First-principles data

SG4 run on beta-cristobalite SiO2 [I-42d], +6.75% shear strain between [100] and [001] finished: hole conductivity effective mass (directional harmonic mean) = 1.965 m0, strain-induced change in total energy = 6.110 meV atom⁻¹, τ_shear = 2.216 GPa
revPBE0 run on C1 N2 O2 Yb2 [P-3m1] (remark: 4f levels left out) finished: calculated energy band gap = 6.21 eV
r2SCAN meta-GGA run on Mg3CdSnO6 [R3m] finished: near-Fermi-level density of states (DOS, window half-width ≈ 0.4 eV) = 0.277 states/eV per atom
PET-OMat-S (machine-learned potential) run on CrTi3P4 [P2/m] (remark: not the ground state) finished: VRH shear modulus G = 72.05 GPa, Young's modulus E in the Hill approximation = 178.0 GPa, isotropic Poisson ratio (VRH) = 0.235, longitudinal wave velocity of the polycrystalline aggregate = 6.929 km/s, transverse sound velocity v_t of the polycrystalline aggregate = 4.078 km/s, Debye temperature Θ_D from the average sound velocity = 541.9 K
DSH run on Ba2 Ni1 O6 U1 [Fm-3m] finished: magnetic moment = 0.20 μB per atom
r2SCAN+D3(BJ) run on C6H14O5 [C2], at 6 GPa (remark: doubtful) finished: electron effective mass = 2.71 m0
HSE06 hybrid DFT run on Ca1 Pb1 Sn1 Sr1 Te4 [P2/m], +3% uniaxial strain along [010], other dimensions held finished: calculated lowest direct bandgap = 1.707 eV, hole conductivity effective mass (directional harmonic mean) = 0.333 m0, strain-induced change in total energy = 5.859 meV atom⁻¹, applied uniaxial stress (σ > 0 for tension) = 1.866 GPa
DFT-LDA run on Ge2 Se1 Sn2 Te3 [Pm] (remark: doubtful) finished: electron effective mass = 0.18 m0
SOGGA11 run on Co2 Hf3 Ta2 [C2/m], at 4 GPa finished: near-Fermi-level density of states (DOS, window half-width ≈ 0.2 eV) = 0.788 states/eV per atom
DFT-LDA run on TiCl3, sheet finished: near-Fermi-level density of states (DOS, window half-width ≈ 0.2 eV) = 0.888 states/eV per atom, spin polarization ratio near the Fermi energy = 99.89 %, maximum site-projected spin moment = 0.775 Bohr magnetons
r2SCAN+D4 run on C6H4ClNO [P21], +2% biaxial strain in the (100) plane finished: strain-induced change in total energy = 0.467 meV atom⁻¹, half-trace of the in-plane stress tensor (compression negative) = 0.302 GPa
vdW-DF-C09 run on Ba4 Nb2 O9 [P63/m] (remark: doubtful: it includes the strain energy of another functional's geometry) finished: ΔE_f = -3.21 eV per atom